| crystal | space group | case | lab value | functional | remark | result |
|---|---|---|---|---|---|---|
| Pt4SiGe3 | R3m | on the lattice of Sn4SiGe3 | - | LDA | doubtful: a control may not isolate what it is meant to, or may not be quite as described | DOS near E_F (about ±0.2 eV) 0.302 states/eV per atom |
| InCuTe₂ | I4̄2d | - | Young's modulus 64 GPa (chalcopyrite, ultrasound) | PBEsol | - | isotropic shear modulus μ (Hill approximation) 20.88 GPa; Young's modulus E in the Hill approximation 55.10 GPa; second-order elastic constant C11 68.48 GPa; second-order elastic constant C12 42.82 GPa; second-order elastic constant C13 42.01 GPa; second-order elastic constant C33 67.91 GPa |
| Hg₂Cu₂Ca₃P₄ | P3̄m1 | - | - | BEEF-vdW | - | lowest q = 0 optical phonon frequency ν_opt (minus sign if imaginary) 35.66 cm-1 |
| MgMnCu4Cd2 | P4/mmm | - | - | PET-OMat-S (machine-learned potential) | - | bulk modulus K 86 GPa |
| GaInS₃ | R3m | - | - | r²SCAN+D3(BJ) | - | volume per atom 20.5 A^3/atom |
| Pt₇Zr₂ | C2/m | - | - | MACE-MPA-0 (machine-learned potential) | - | enthalpy of formation -0.74 eV per atom |
| Al₃Cu₄ | C2/m | - | - | EAM (force field) | - | bulk modulus K 148 GPa |
| C₄H₉NO₂Se | P1̄ | at 6 GPa | - | rVV10 | doubtful: the cell isn't fully relaxed | m_e* 4.86 m_0 |